First-principles data

Compound	Space group	System	experimental value	Theory	Result
Ba2O9SrTi3	P4mm, #99	+3% biaxial strain in the (100) plane	-	DFT (PBEsol)	c 12.37 angstrom; ρ 5.564 g/cc; average nearest-neighbor distance 2.071 angstrom; shortest Ba nearest-neighbour distance 2.786 angstrom; longest center-to-vertex distance in the Ba coordination polyhedron 3.043 angstrom; strain perpendicular to the (100) plane -1.947 %
ordered GaTe0.5Se0.5	P-6m2, #187	-2% uniaxial strain along [11-20]	-	PBE+D3(BJ)	c 16.34 angstrom; ρ 5.336 g/cc; average nearest-neighbor distance 2.505 angstrom; shortest Se nearest-neighbour distance 2.510 angstrom; longest center-to-vertex distance in the Se coordination polyhedron 2.528 angstrom; average lateral strain 0.436 %
SnF2	P41212	-1.6% uniaxial strain along [100]	unstrained SnF2 (monoclinic, C2/c): density 4.85 g/cm³	DFT (PBE)	c 8.595 angstrom; ρ 4.357 g/cc; average nearest-neighbor distance 2.120 angstrom; shortest Sn nearest-neighbour distance 2.120 angstrom; longest center-to-vertex distance in the Sn coordination polyhedron 2.368 angstrom; average lateral strain 0.596 %
Co3Ni2Si10	R-3m	-1.5% biaxial strain in the (11-20) plane	-	DFT-LDA	c 45.30 angstrom; ρ 5.221 g/cc; average nearest-neighbor distance 2.251 angstrom; shortest Si nearest-neighbour distance 2.227 angstrom; longest center-to-vertex distance in the Si coordination polyhedron 2.650 angstrom; strain perpendicular to the (11-20) plane 1.166 %
defect chalcopyrite cadmium thioaluminate	-	+2.4% biaxial strain in the (110) plane	unstrained CdAl2S4 (tetragonal, I-4): density 3.062 g/cm³ (calculated from X-ray cell); unstrained CdAl2S4 (thiogallate, I-4): a = 5.564, c = 10.32 Å	r2SCAN meta-GGA	c 10.39 angstrom; ρ 2.983 g/cc; average nearest-neighbor distance 2.305 angstrom; shortest Al nearest-neighbour distance 2.263 angstrom; longest center-to-vertex distance in the Al coordination polyhedron 2.278 angstrom; strain perpendicular to the (110) plane -1.540 %
CuNiRu	I4mm, #107	+1.5% uniaxial strain along [100]	-	DFT (PBE)	c 10.96 angstrom; ρ 9.976 g/cc; average nearest-neighbor distance 2.544 angstrom; shortest Cu nearest-neighbour distance 2.562 angstrom; longest center-to-vertex distance in the Cu coordination polyhedron 2.687 angstrom; average lateral strain -0.557 %
CuAu-ordered Ga2SbAs	P-4m2	+1.6% biaxial strain in the (100) plane	-	DFT (PBEsol)	c 5.996 angstrom; ρ 5.298 g/cc; average nearest-neighbor distance 2.546 angstrom; shortest As nearest-neighbour distance 2.511 angstrom; longest center-to-vertex distance in the As coordination polyhedron 2.532 angstrom; strain perpendicular to the (100) plane -0.913 %
Li4O4W	I4/m, #87	-1% uniaxial strain along [100]	-	DFT (PBEsol)	c 3.240 angstrom; ρ 4.933 g/cc; average nearest-neighbor distance 1.906 angstrom; shortest Li nearest-neighbour distance 1.901 angstrom; longest center-to-vertex distance in the Li coordination polyhedron 2.048 angstrom